Computed values

Task: estimate the r2SCAN+rVV10 result for antipolar orthorhombic (Pbca) Hf0.5Zr0.5O2 with La on 12.5% of the cation sites and compensating vacancies on 3.12% of the O sites (clamped to the polar phase's (111) plane at +2% biaxial strain, in its own lowest orientation, one quasi-random Hf14Zr14La4O62 cell) (remark: not checked against measurements).
Answer: min(a$_{pc}$, b$_{pc}$, c$_{pc}$) 5.129 Å, intermediate edge length of the pseudocubic cell 5.200 Å and longest pseudocubic lattice parameter 5.317 Å

Task: estimate the DFT-HSE06 result for a pair made of a substitutional Sc impurity at the Hf site and a H interstitial in monoclinic HfO$_{2}$ (charge -1, spin 1/2, about C1 symmetry, nucleus: O with 4 Hf at 2.11 to 2.28 Å, 2.19 Å from the atom with the most spin) (remark: this charge is never the stable one).
Answer: ¹⁷O Fermi contact term -9.47 MHz, anisotropic ¹⁷O hyperfine coupling constant b (A∥ = a + 2b) -7.60 MHz, quadrupolar coupling constant χ of oxygen-17 -0.55 MHz, EFG asymmetry parameter η 0.45, atomic spin population (Voronoi partitioning) 0.079 electrons and net s-electron spin within the atom's projector augmented-wave sphere 0.001 electrons

Task: estimate the DFT-HSE06 result for interstitial Ag near the interface of amorphous HfO2 on amorphous InGaZn4O7 (3.7 Å into the amorphous InGaZn4O7 from interface 2, bonded to 4 O at charge +5, bonded to 3 O + 3 Zn at charge +1) (remark: one site in one model; a metastable level; the glass itself may hold the carrier; includes a wider rearrangement of the stack; involves a charge at which the stack's own anions bond to each other; the defect moves or rebonds away from this site; not converged with the cell's size; its depth differs with its charge; includes rebonding).
Answer: energy of the vertical +5 → +4 charge transition level measured from the valence band edge of amorphous InGaZn$_{4}$O$_{7}$ 2.15 eV, structural relaxation energy after vertical charging, q = +5 to q = +4 1.26 eV and 1D configuration coordinate offset ΔQ, charge states +5/+4 13.4 amu^½ Å

Task: estimate the DFT-r2SCAN result for an O atom (of a hydroxyl; neighbours Ga at 1.89 Å (which has 4 O), Zn at 2.14 Å (5 O), In at 2.27 Å (5 O); H at 1.005 and 2.28 Å; 1.0 Å from the defect) at two interstitial H from a split H2 (charge 0; as one H on metal and a hydroxyl; the metals nearest to either H are Zn at 1.7 Å, Zn at 1.8 Å, Ga at 2.3 Å, Zn at 2.5 Å and In at 2.7 Å) in amorphous indium gallium zinc oxide with an atomic ratio of In:Ga:Zn = 1:3:6 (remark: not checked against measurements; a learned potential made the glass; with the core hole its sign may differ).
Answer: O 1s XPS binding energy shift (initial-state approximation) referenced to the mean of all O sites in the defect-free film 1.34 eV and initial-state O 1s core-level binding energy shift relative to the same atom in the defect-free structure 1.71 eV